Crystal & Space group & Method & Remark & Formation enthalpy [eV per atom] \\
\hline
NiCuRu & I4mm, no. 107 & PET-OMat-S (machine-learned potential) & - & 0.17 \\
EuSnNSb & P3m1 & r²SCAN & doubtful: it includes the strain energy of another functional's geometry & -0.07 \\
NbPbSr$_2$O$_6$ & I4/m, no. 87 & PBE & - & -2.35 \\
CoCrCl$_3$Br$_3$ & R3, no. 146 & MACE-MPA-0 (machine-learned potential) & doubtful: it includes the strain energy of another functional's geometry & -0.82 \\
Cu$_2$YLaSb$_4$ & P4mm, no. 99 & MACE-MPA-0 (machine-learned potential) & - & -0.68 \\
Be$_3$HgS$_3$Se & P3m1, no. 156 & PBE & - & -0.64 \\
WMo2N3 & P-3m1 & PET-OMat-S (machine-learned potential) & - & -0.42 \\
Re$_2$NbZr & C2/m, no. 12 & r²SCAN & - & -0.14 \\